Calculated properties

r²SCAN run on Li2HfZn2In (I4/mmm, No. 139) finished: density = 7.252 g/cm³, mean distance to the nearest neighbour = 2.740 Å, lattice constant a = 4.389 Å, lattice constant c = 20.82 Å, mean distance from Zn to its 8 nearest neighbours = 2.766 Å, mean distance from In to its 8 nearest neighbours = 2.876 Å
PBEsol run on Ba4BiP3O10 (P1, No. 1) finished: density = 5.419 g/cm³, mean distance to the nearest neighbour = 1.894 Å, lattice constant b = 7.191 Å, lattice constant c = 7.294 Å, mean distance from the P site to its first shell of neighbours = 1.787 Å
r²SCAN run on Hf2RuCu (Fm-3m, No. 225) finished: density = 12.82 g/cm³, mean distance to the nearest neighbour = 2.800 Å, lattice constant a = 6.465 Å, mean distance from the Ru site to its 8 nearest neighbours = 2.800 Å
r²SCAN run on Mg3Hg3S4Te2 (P3m1) finished: density = 5.284 g/cm³, mean distance to the nearest neighbour = 2.551 Å, lattice constant a = 4.283 Å, lattice constant c = 20.94 Å, mean distance from the Hg site to its 4 nearest neighbours = 2.614 Å
r²SCAN run on Ba2O5I (C2) finished: density = 4.746 g/cm³, lattice constant b = 5.075 Å, β of the conventional cell = 121.7 °, mean distance from the Ba site to its 6 nearest neighbours = 2.703 Å
HSE06 run on Fe4As3PTe4 (P1, No. 1) finished: density = 7.921 g/cm³, mean distance to the nearest neighbour = 2.367 Å, lattice constant a = 6.068 Å, lattice constant b = 6.115 Å, lattice constant c = 6.132 Å, mean distance from P to its 3 nearest neighbours = 2.248 Å
r²SCAN run on anhydrous magnesium sulfate (Pmn21, No. 31) finished: density = 3.148 g/cm³, mean distance to the nearest neighbour = 1.566 Å, lattice constant a = 5.884 Å, lattice constant b = 4.685 Å, lattice constant c = 4.606 Å, mean distance from the Mg site to its 6 nearest neighbours = 2.106 Å; vs observed: MgSO4 (phase not stated): density 2.96 g/cm³
r²SCAN run on Ti2TaPb (P4/mmm, No. 123) finished: density = 10.74 g/cm³, mean distance to the nearest neighbour = 2.870 Å, lattice constant a = 3.448 Å, lattice constant c = 6.296 Å, mean distance from the Pb site to its 10 nearest neighbours = 3.006 Å
r²SCAN run on Sc5SbP4 (Immm) finished: density = 3.889 g/cm³, mean distance to the nearest neighbour = 2.658 Å, lattice constant a = 3.806 Å, lattice constant b = 5.470 Å, lattice constant c = 19.30 Å, mean distance from the Sc site to its 6 nearest neighbours = 2.721 Å
r²SCAN run on LaAsO3 (R3m, No. 160) finished: density = 4.311 g/cm³, mean distance to the nearest neighbour = 1.898 Å, lattice constant a = 6.460 Å, lattice constant c = 8.369 Å, mean distance from the La site to its 6 nearest neighbours = 2.449 Å
HSE06 run on MoWO6 (Cmm2, No. 35) finished: density = 5.599 g/cm³, mean distance to the nearest neighbour = 1.751 Å, lattice constant a = 10.65 Å, lattice constant b = 10.68 Å, lattice constant c = 3.918 Å, mean distance from W to its 6 nearest neighbours = 1.933 Å
PBEsol run on IrB (Cmcm) finished: density = 15.18 g/cm³, mean distance to the nearest neighbour = 2.096 Å, lattice constant a = 4.031 Å, lattice constant b = 5.760 Å, lattice constant c = 3.826 Å, shortest distance from Ir to another atom = 2.096 Å
r²SCAN run on BaVSbO6 (P312, No. 149) finished: density = 5.044 g/cm³, mean distance to the nearest neighbour = 1.987 Å, lattice constant a = 5.197 Å, lattice constant c = 5.714 Å, mean distance from the Sb site to its 6 nearest neighbours = 1.983 Å
r²SCAN run on K3NaN4Br2 (Cm, No. 8) finished: density = 2.501 g/cm³, mean distance to the nearest neighbour = 2.137 Å, lattice constant a = 14.87 Å, lattice constant b = 4.247 Å, lattice constant c = 7.526 Å, β of the conventional cell = 95.84 °
r²SCAN run on OsIr3 (Cmmm, No. 65) finished: density = 22.51 g/cm³, mean distance to the nearest neighbour = 2.708 Å, lattice constant a = 5.429 Å, lattice constant b = 7.698 Å, lattice constant c = 2.708 Å, mean distance from the Os site to its 12 nearest neighbours = 2.715 Å
r²SCAN run on SrGa2Po4 (I422, No. 97) finished: density = 6.997 g/cm³, mean distance to the nearest neighbour = 2.868 Å, lattice constant a = 8.550 Å, lattice constant c = 6.902 Å, mean distance from Ga to its 4 nearest neighbours = 2.747 Å
r²SCAN run on YLa (P-3m1, No. 164) finished: density = 5.292 g/cm³, mean distance to the nearest neighbour = 3.594 Å, lattice constant a = 3.729 Å, lattice constant c = 11.87 Å, mean distance from the Y site to its 12 nearest neighbours = 3.662 Å
r²SCAN run on LaTi2Zn (P4/mmm, No. 123) finished: density = 6.189 g/cm³, mean distance to the nearest neighbour = 2.842 Å, lattice constant a = 3.233 Å, lattice constant c = 7.704 Å, mean distance from the Ti site to its 13 nearest neighbours = 3.072 Å
r²SCAN run on Sc3Co6CdIn2 (C2/m) finished: density = 7.899 g/cm³, mean distance to the nearest neighbour = 2.657 Å, lattice constant a = 8.813 Å, lattice constant b = 6.013 Å, lattice constant c = 6.818 Å, β of the conventional cell = 104.9 °
r2SCAN+D3(BJ) run on Ta2Te3Se (P-3m1, No. 164) finished: density = 8.740 g/cm³, mean distance to the nearest neighbour = 2.707 Å, lattice constant a = 7.259 Å, lattice constant c = 6.859 Å, mean distance from Se to its 3 nearest neighbours = 2.600 Å, mean distance from Te to its 3 nearest neighbours = 2.785 Å
r²SCAN run on CoIr5 (P4/mmm, No. 123) finished: density = 20.61 g/cm³, mean distance to the nearest neighbour = 2.655 Å, lattice constant a = 2.705 Å, lattice constant c = 11.23 Å, mean distance from the Ir site to its 12 nearest neighbours = 2.696 Å
r²SCAN run on LuRh3B2 (P6/mmm, No. 191) finished: density = 10.87 g/cm³, mean distance to the nearest neighbour = 2.342 Å, lattice constant a = 5.352 Å, lattice constant c = 3.111 Å, mean distance from the Lu site to its 20 nearest neighbours = 3.095 Å
PBEsol run on SnHg3SeTe3 (R3m, No. 160) finished: density = 9.168 g/cm³, mean distance to the nearest neighbour = 2.951 Å, lattice constant a = 4.236 Å, lattice constant c = 41.33 Å, mean distance from the Hg site to its first shell of neighbours = 2.957 Å
r²SCAN run on Sr4SbCl5 (Immm, No. 71) finished: density = 3.298 g/cm³, mean distance to the nearest neighbour = 3.018 Å, lattice constant a = 4.647 Å, lattice constant b = 8.288 Å, lattice constant c = 16.98 Å, mean distance from the Sr site to its first shell of neighbours = 3.092 Å
PBEsol run on Rb2Li2SSe (P4mm, No. 99) finished: density = 3.348 g/cm³, mean distance to the nearest neighbour = 2.834 Å, lattice constant a = 4.473 Å, lattice constant c = 7.334 Å, mean distance from the Rb site to its 9 nearest neighbours = 3.379 Å
PBEsol run on Mg3In2Se6 (R3, No. 146) finished: density = 4.249 g/cm³, mean distance to the nearest neighbour = 2.558 Å, lattice constant a = 7.225 Å, lattice constant c = 20.13 Å, mean distance from Mg to its 4 nearest neighbours = 2.571 Å
r²SCAN run on TiWRu2 (Cmcm, No. 63) finished: density = 12.33 g/cm³, mean distance to the nearest neighbour = 2.599 Å, lattice constant a = 6.580 Å, lattice constant b = 8.445 Å, lattice constant c = 4.207 Å, mean distance from the W site to its 8 nearest neighbours = 2.720 Å
r²SCAN run on Ra2ZnWO6 (Fm-3m) finished: density = 9.441 g/cm³, mean distance to the nearest neighbour = 2.159 Å, lattice constant a = 8.247 Å, mean distance from the W site to its 6 nearest neighbours = 1.938 Å
r²SCAN run on BaAl2GaSi (I4mm, No. 107) finished: density = 4.370 g/cm³, mean distance to the nearest neighbour = 2.788 Å, lattice constant a = 4.454 Å, lattice constant c = 11.07 Å, mean distance from Ga to its 4 nearest neighbours = 2.632 Å, mean distance from Al to its 4 nearest neighbours = 2.628 Å
r²SCAN run on Hf3TiC4 (Pmmm, No. 47) finished: density = 10.97 g/cm³, mean distance to the nearest neighbour = 2.265 Å, lattice constant a = 3.233 Å, lattice constant b = 4.577 Å, lattice constant c = 6.461 Å, mean distance from the Ti site to its 6 nearest neighbours = 2.261 Å
r²SCAN run on B5P3BiSb (R3m) finished: density = 5.434 g/cm³, mean distance to the nearest neighbour = 2.041 Å, lattice constant a = 3.450 Å, lattice constant c = 42.49 Å, mean distance from the Bi site to its 4 nearest neighbours = 2.268 Å
r²SCAN run on Fr2Na6Te3Se (Fmm2, No. 42) finished: density = 3.775 g/cm³, mean distance to the nearest neighbour = 3.116 Å, lattice constant a = 10.97 Å, lattice constant b = 11.24 Å, lattice constant c = 14.93 Å, mean distance from the Na site to its 10 nearest neighbours = 3.589 Å